DFT results

Formula	Space group	Case	Theory	Remark	Total magnetic moment per atom [Bohr magnetons per atom]
Mn₂FePtPd₈	Cm	-	HSE12s	-	1.27
Co₄Ni	Immm	-	DFT (r2SCAN)	-	1.58
ScCo(110) slab	Pm3̄m	t_film = 8.7 Å	DFT (LDA)	doubtful	0.07
Ba₂PtNi(112̄0) slab	R3m	t_film = 6.5 Å	DFT-PBEsol	-	0.09
HfTi₃Mn₃Ir	Pmmm	-	DFT-PBEsol	-	0.12
KRbMnF5	Pmmm	-	DFT-PBEsol	-	0.50
TiNiCuAl	-	(110) film, about 8 Å thick, with Co for the outermost Al	DFT-PBEsol	-	0.04
Co₄Zn	I4/m	-	DFT-PBEsol	-	1.19
MnNi₅(010) slab	Cmmm	t_film = 5.2 Å	DFT-PBEsol	-	0.85
Pt₃Ni₇(110) slab	Pmm2	t_film = 8.4 Å	DFT-PBEsol	-	0.59
hcp cobalt(0001) slab	P6₃/mmc	t_film = 9.9 Å	DFT-PBEsol	-	1.59
CrZn₄	-	thin film exposing the (110) face, ~13 Å thick ({210} of the parent cubic lattice), outermost Zn replaced by Ag	hybrid DFT (HSE06)	-	0.82